{"compound": "Ni2B (dinickel boride)", "space_group": "I4/mcm, No. 140", "method": "r2SCAN meta-GGA", "density [g/cm³]": 8.32, "energy above competing phases [meV/atom]": -21, "cohesive energy [eV/atom]": 5.43, "states at Fermi level [per eV per atom]": 0.57, "experimental value": "density 7.9 g/cm³ (CuAl2 type)"}
{"compound": "GaSe:Zn ([Zn] = 10^18.1 cm⁻³, growth temperature 900 °C, anion share 1)", "method": "VASP (PBEsol with hybrid band edges)", "log10 of the holes per cm³": 15.70, "log10 of the compensating charge per cm³": 17.48, "supersaturation [eV]": 0.00613}
{"compound": "Br1 Cl1 Nb2 O4", "space_group": "P-1, No. 2", "method": "r2SCAN+rVV10", "volume [Å³/atom]": 16.7}
{"compound": "Ba6TeO6(O2)3", "space_group": "R-3", "method": "r2SCAN meta-GGA", "volume [Å³/atom]": 18.4}
{"compound": "Ag Σ5(210) GB with both B and Zr", "method": "DFT (PBE)", "work of separation [J/m²]": 1.55, "segregation energy of the least bound solute [eV]": -1.50, "boundary expansion [Å]": 0.959}
{"compound": "LiTl2InCl6", "space_group": "I4/m", "method": "HSE06 hybrid DFT", "calculated least direct gap [eV]": 4.68}
{"compound": "Cu2 Ir1 Rh1", "space_group": "R3m, No. 160", "method": "r2SCAN meta-GGA", "density [g/cm³]": 13.53, "cohesive energy [eV/atom]": 5.04, "states at Fermi level [per eV per atom]": 0.828}
{"compound": "Pb1 Sn1 Te2", "space_group": "P4/nmm, No. 129", "system": "(001) facet", "method": "r2SCAN+rVV10", "surface energy [J/m2]": 0.31}
{"compound": "Th2Co2Tl", "space_group": "Pmmn", "system": "(001) surface, no spin", "method": "r2SCAN+rVV10", "surface energy [J/m2]": 1.00}
{"compound": "Si: silicon with 2 B added and 1 Si removed, structure f05052", "method": "r2SCAN meta-GGA", "energy from the start [eV]": -0.51}
{"compound": "Ge1 Hf1 N2", "space_group": "R3m, No. 160", "method": "r2SCAN+rVV10", "energy of formation [eV/atom]": -0.76}
{"compound": "Cl2 S2 W1", "space_group": "C2/m, No. 12", "method": "HSE06 hybrid DFT", "calculated band gap [eV]": 1.88}